First-principles data

[DFT (r2SCAN)] amorphous InGaZnO4 of low density (4.75 g/cm³), In atom (bonded to 5 O and 1 H; to 5 O without the defect; 2.21 Å from the defect) at interstitial H (charge -1; as H on metal; nearest metals Zn at 1.7 Å, In at 2.2 Å, In at 2.2 Å, Ga at 2.9 Å and In at 3.3 Å) (remark: such values missed their lab check, which had only other elements; a learned potential made the glass; usually not the lowest form at this charge; includes a lasting rearrangement of the glass): ¹¹⁵In C_Q = -227 MHz, EFG tensor asymmetry = 0.42